We ran r2SCAN + spin-orbit coupling on hole transport in triclinic C14H26CdN2O12 [P-1, triclinic] (remark: The holes are so heavy that they may hop rather than move in bands, which the calculation assumes) and found that its largest ratio of power factor to scattering time at room temperature is 4.5 ×10¹⁰ W/(m K² s), its largest ratio of power factor to scattering time at 600 K is 4.2 ×10¹⁰ W/(m K² s) and its largest ratio of power factor to scattering time at 900 K is 3.8 ×10¹⁰ W/(m K² s).
We ran HSE06 + spin-orbit coupling on electrons in Rb2As3 [Fmmm] and found that its largest ratio of power factor to scattering time at room temperature is 12 ×10¹⁰ W/(m K² s), its largest ratio of power factor to scattering time at 600 K is 26 ×10¹⁰ W/(m K² s) and its largest ratio of power factor to scattering time at 900 K is 35 ×10¹⁰ W/(m K² s).
When mobile electrons in monoclinic La2Ti4O11 [C2/c, monoclinic] is calculated with r2SCAN + spin-orbit coupling (remark: The electrons are so heavy that they may hop rather than move in bands, which the calculation assumes), the largest ratio of power factor to scattering time at room temperature is 8.3 ×10¹⁰ W/(m K² s), the largest ratio of power factor to scattering time at 600 K is 8.0 ×10¹⁰ W/(m K² s) and the largest ratio of power factor to scattering time at 900 K is 7.6 ×10¹⁰ W/(m K² s).
We ran r2SCAN + spin-orbit coupling on hole transport in triclinic Bi2O(SO4)2 [P-1, triclinic] (remark: The holes are so heavy that they may hop rather than move in bands, which the calculation assumes) and found that its largest ratio of power factor to scattering time at room temperature is 1.8 ×10¹⁰ W/(m K² s), its largest ratio of power factor to scattering time at 600 K is 2.8 ×10¹⁰ W/(m K² s) and its largest ratio of power factor to scattering time at 900 K is 3.2 ×10¹⁰ W/(m K² s).
When hole transport in kilchoanite (tricalcium disilicate) is calculated with r2SCAN + spin-orbit coupling (remark: The holes are so heavy that they may hop rather than move in bands, which the calculation assumes), the largest ratio of power factor to scattering time at room temperature is 5.5 ×10¹⁰ W/(m K² s).
We ran r2SCAN + spin-orbit coupling on mobile electrons in trigonal CdZn4S5 [P3m1, trigonal] and found that its largest ratio of power factor to scattering time at room temperature is 1.6 ×10¹⁰ W/(m K² s), its largest ratio of power factor to scattering time at 600 K is 3.2 ×10¹⁰ W/(m K² s) and its largest ratio of power factor to scattering time at 900 K is 4.7 ×10¹⁰ W/(m K² s).
We ran HSE06 + spin-orbit coupling on hole transport in orthorhombic HgZn3O4 [Pmn2_1, orthorhombic] and found that its largest ratio of power factor to scattering time at room temperature is 10 ×10¹⁰ W/(m K² s), its largest ratio of power factor to scattering time at 600 K is 31 ×10¹⁰ W/(m K² s) and its largest ratio of power factor to scattering time at 900 K is 47 ×10¹⁰ W/(m K² s).
When holes in TiSnF6 [C2/c] is calculated with r2SCAN + spin-orbit coupling, the largest ratio of power factor to scattering time at 600 K is 24 ×10¹⁰ W/(m K² s) and the largest ratio of power factor to scattering time at 900 K is 26 ×10¹⁰ W/(m K² s).
We ran r2SCAN + spin-orbit coupling on hole transport in monoclinic TlH5P2O8 [C2/c, monoclinic] (remark: The holes are so heavy that they may hop rather than move in bands, which the calculation assumes) and found that its largest ratio of power factor to scattering time at 600 K is 8.1 ×10¹⁰ W/(m K² s) and its largest ratio of power factor to scattering time at 900 K is 8.6 ×10¹⁰ W/(m K² s).
When hole transport in trigonal Bi3Te2S [P-3m1, trigonal] is calculated with r2SCAN + spin-orbit coupling (remark: The undoped crystal's own electrons and holes change the coefficient by 10 μV/K or more up to 10¹⁹ per cm³ at 300 K, up to 10²⁰ at 600 K and up to 10²⁰ at 900 K, and the second set's often at heavier doping and lower temperature too. Those values hang on the gap, and on giving electrons and holes the same relaxation time. r2SCAN usually makes a gap too narrow. HSE06 gives these bands a gap of 0.04 eV), the largest ratio of power factor to scattering time at room temperature is 7.8 ×10¹⁰ W/(m K² s), the largest ratio of power factor to scattering time at 600 K is 5.9 ×10¹⁰ W/(m K² s) and the largest ratio of power factor to scattering time at 900 K is 4.7 ×10¹⁰ W/(m K² s).
When hole transport in rhombohedral ZnTiO3 (zinc metatitanate) [R-3c, rhombohedral] is calculated with HSE06 + spin-orbit coupling, the largest ratio of power factor to scattering time at room temperature is 19 ×10¹⁰ W/(m K² s), the largest ratio of power factor to scattering time at 600 K is 55 ×10¹⁰ W/(m K² s) and the largest ratio of power factor to scattering time at 900 K is 82 ×10¹⁰ W/(m K² s).
We ran r2SCAN + spin-orbit coupling on electrons in Mg4Te3Se [R3m] and found that its largest ratio of power factor to scattering time at room temperature is 3.3 ×10¹⁰ W/(m K² s).
We ran r2SCAN + spin-orbit coupling on hole transport in monoclinic Ba3In2(PO4)4 [P2_1/c, monoclinic] (remark: The holes are so heavy that they may hop rather than move in bands, which the calculation assumes) and found that its largest ratio of power factor to scattering time at room temperature is 5.0 ×10¹⁰ W/(m K² s), its largest ratio of power factor to scattering time at 600 K is 5.7 ×10¹⁰ W/(m K² s) and its largest ratio of power factor to scattering time at 900 K is 5.9 ×10¹⁰ W/(m K² s).
When holes in Sr3P14 [P21/c] is calculated with HSE06 + spin-orbit coupling, the largest ratio of power factor to scattering time at room temperature is 15 ×10¹⁰ W/(m K² s), the largest ratio of power factor to scattering time at 600 K is 22 ×10¹⁰ W/(m K² s) and the largest ratio of power factor to scattering time at 900 K is 25 ×10¹⁰ W/(m K² s).
We ran r2SCAN + spin-orbit coupling on holes in ZnS [P3m1] and found that its largest ratio of power factor to scattering time at room temperature is 9.7 ×10¹⁰ W/(m K² s), its largest ratio of power factor to scattering time at 600 K is 28 ×10¹⁰ W/(m K² s) and its largest ratio of power factor to scattering time at 900 K is 48 ×10¹⁰ W/(m K² s).
We ran HSE06 + spin-orbit coupling on mobile electrons in trigonal LiCaGaF6 [P-31c, trigonal] and found that its largest ratio of power factor to scattering time at 900 K is 16 ×10¹⁰ W/(m K² s).
We ran HSE06 + spin-orbit coupling on electrons in 4H-Ge [P63/mmc] and found that its largest ratio of power factor to scattering time at room temperature is 25 ×10¹⁰ W/(m K² s) and its largest ratio of power factor to scattering time at 900 K is 130 ×10¹⁰ W/(m K² s).
When mobile electrons in orthorhombic Ba2CaBi2 [Cmc2_1, orthorhombic] is calculated with HSE06 + spin-orbit coupling, the peak thermoelectric power factor per relaxation time at room temperature for a thermopower magnitude of 100 μV/K or more is 3.1 ×10¹⁰ W/(m K² s), the peak thermoelectric power factor per relaxation time at 600 K for a thermopower magnitude of 100 μV/K or more is 9.8 ×10¹⁰ W/(m K² s) and the peak thermoelectric power factor per relaxation time at 900 K for a thermopower magnitude of 100 μV/K or more is 21 ×10¹⁰ W/(m K² s).
We ran HSE06 + spin-orbit coupling on mobile electrons in trigonal HfZr2Se6 [P-3m1, trigonal] and found that its largest ratio of power factor to scattering time at room temperature is 17 ×10¹⁰ W/(m K² s), its largest ratio of power factor to scattering time at 600 K is 49 ×10¹⁰ W/(m K² s) and its largest ratio of power factor to scattering time at 900 K is 87 ×10¹⁰ W/(m K² s).
We ran r2SCAN + spin-orbit coupling on holes in GeO2 [Ama2] (remark: The holes are so heavy that they may hop rather than move in bands, which the calculation assumes) and found that its largest ratio of power factor to scattering time at room temperature is 9.4 ×10¹⁰ W/(m K² s), its largest ratio of power factor to scattering time at 600 K is 10 ×10¹⁰ W/(m K² s) and its largest ratio of power factor to scattering time at 900 K is 10 ×10¹⁰ W/(m K² s).
We ran HSE06 + spin-orbit coupling on holes in Zn5Te4Se [P3m1] and found that its peak thermoelectric power factor per relaxation time at room temperature for a thermopower magnitude of 100 μV/K or more is 1.4 ×10¹⁰ W/(m K² s), its peak thermoelectric power factor per relaxation time at 600 K for a thermopower magnitude of 100 μV/K or more is 6.8 ×10¹⁰ W/(m K² s) and its peak thermoelectric power factor per relaxation time at 900 K for a thermopower magnitude of 100 μV/K or more is 16 ×10¹⁰ W/(m K² s).
We ran r2SCAN + spin-orbit coupling on mobile electrons in anti-Ruddlesden–Popper Ba4As2O (remark: The undoped crystal's own electrons and holes change the coefficient by 10 μV/K or more up to 10¹⁸ per cm³ at 900 K, and the second set's often at heavier doping and lower temperature too. Those values hang on the gap, and on giving electrons and holes the same relaxation time. r2SCAN usually makes a gap too narrow. HSE06 gives these bands a gap of 1.13 eV) and found that its peak thermoelectric power factor per relaxation time at 600 K for a thermopower magnitude of 100 μV/K or more is 6.8 ×10¹⁰ W/(m K² s).
We ran HSE06 + spin-orbit coupling on hole transport in hexagonal Sr2CuZn2P3 [P6_3/mmc, hexagonal] and found that its largest ratio of power factor to scattering time at room temperature is 8.1 ×10¹⁰ W/(m K² s), its largest ratio of power factor to scattering time at 600 K is 19 ×10¹⁰ W/(m K² s) and its largest ratio of power factor to scattering time at 900 K is 28 ×10¹⁰ W/(m K² s).
We ran HSE06 + spin-orbit coupling on hole transport in rhombohedral SnGe4Te4Se [R3m, rhombohedral] and found that its largest ratio of power factor to scattering time at room temperature is 16 ×10¹⁰ W/(m K² s), its largest ratio of power factor to scattering time at 600 K is 47 ×10¹⁰ W/(m K² s) and its largest ratio of power factor to scattering time at 900 K is 82 ×10¹⁰ W/(m K² s).
We ran HSE06 + spin-orbit coupling on hole transport in tetragonal Cd2SnSiAs4 [I-42m, tetragonal] and found that its peak thermoelectric power factor per relaxation time at room temperature for a thermopower magnitude of 100 μV/K or more is 9.6 ×10¹⁰ W/(m K² s).
We ran HSE06 + spin-orbit coupling on hole transport in orthorhombic PdO2 (palladium dioxide) [Pnnm, orthorhombic] and found that its largest ratio of power factor to scattering time at room temperature is 19 ×10¹⁰ W/(m K² s), its largest ratio of power factor to scattering time at 600 K is 57 ×10¹⁰ W/(m K² s) and its largest ratio of power factor to scattering time at 900 K is 76 ×10¹⁰ W/(m K² s).
We ran HSE06 + spin-orbit coupling on hole transport in tetragonal K2Na(NH2)3 [P4_2/m, tetragonal] (remark: The holes are so heavy that they may hop rather than move in bands, which the calculation assumes) and found that its largest ratio of power factor to scattering time at room temperature is 3.5 ×10¹⁰ W/(m K² s).
When hole transport in CaFe2O4-type strontium yttrium oxide is calculated with r2SCAN + spin-orbit coupling, the largest ratio of power factor to scattering time at 900 K is 19 ×10¹⁰ W/(m K² s).
When holes in Cu3GaAl2Se6 [C2] is calculated with HSE06 + spin-orbit coupling, the peak thermoelectric power factor per relaxation time at room temperature for a thermopower magnitude of 100 μV/K or more is 8.8 ×10¹⁰ W/(m K² s).
We ran HSE06 + spin-orbit coupling on holes in Y2O2(CN2) [P63/mmc] and found that its largest ratio of power factor to scattering time at room temperature is 17 ×10¹⁰ W/(m K² s), its largest ratio of power factor to scattering time at 600 K is 36 ×10¹⁰ W/(m K² s) and its largest ratio of power factor to scattering time at 900 K is 48 ×10¹⁰ W/(m K² s).
When hole transport in rhombohedral GaAl3O6 [R-3, rhombohedral] is calculated with HSE06 + spin-orbit coupling, the largest ratio of power factor to scattering time at 900 K is 43 ×10¹⁰ W/(m K² s).
When electrons in β-Li2TiO3 [C2/c] is calculated with r2SCAN + spin-orbit coupling, the largest ratio of power factor to scattering time at 600 K is 23 ×10¹⁰ W/(m K² s).